Simulation summary

r2SCAN+rVV10 gives the reaction N-H* + Si2Cl6 → N-Si(SiCl3)Cl2* + HCl (first ligand exchange; SiCl3 = trichlorosilyl) on Si(100)-(2×1), with one NH2 and one H on each dimer, and every NH2 on the same side of the row (1.18 nm² cell) a TS bond length of the new Si-N bond of 1.80 Å, a saddle-point distance R(N···H) of the bond broken in the reaction of 1.32 Å, a saddle-point distance R(Si···Cl) of the bond broken in the reaction of 2.34 Å and a transition-state ν_imag (lower bound) of 1167 1/cm.

r2SCAN+rVV10 predicts that the reaction SiMe3(NMe2) → SiMe3* + NMe2* (SiMe3(NMe2) = (dimethylamino)trimethylsilane) on (2×1)-O/Mo(110) with 1/2 ML of O at 3-fold sites (1.12 nm² periodic slab model) has a Si–N separation at the saddle point for the bond that breaks of 2.17 Å and a lower bound on ν_imag of the transition state of 44 1/cm.